DFT results

Crystal  Symmetry  System  Method  Cubic forces at classical thermal displacements percent of harmonic  Four phonon percent of heat carrying phonons scattering  Tunnelling percent of conductivity
Cr4CoAgSe8  F-43m  for T = 300 K  DFT-r2SCAN  19  6  3
suzukiite (VBaSi2O7)  -  for T = 600 K  r2SCAN+U  20  18  17
PdCrSnO6  P42nm  at 600 K  DFT-r2SCAN  19  6  9
GaCuAgF6  C2/c  for T = 300 K  DFT-r2SCAN  22  17  33
π-GdBO3  C2/c  for T = 600 K  DFT-r2SCAN  17  7  15
LaPtO3  Pbcm  at 300 K  DFT-r2SCAN  17  3  6
MoI3  P6_3/mcm  for T = 600 K  r2SCAN+U+rVV10  28  37  5
ZrF4  P4_2/m  for T = 600 K  DFT-r2SCAN  22  11  37